{"compound": "Ba5Sb2OSe", "space_group": "P4/mmm", "method": "LDA", "absorption edge at α = 10 μm⁻¹ [eV]": 1.405, "reflectivity at 589 nm [%]": 30.52, "RI at 589 nm": 2.876, "k (589 nm)": 1.238, "RI at 193 nm": 0.993, "k (193 nm)": 1.614}
{"compound": "In₂Te₃", "space_group": "I4₁md, no. 109", "measured": "In2Te3 (α, F-43m): electron mass = 0.7 m_e (density-of-states)", "method": "PBEsol", "remark": "doubtful", "effective mass of electrons [m_e]": 0.39}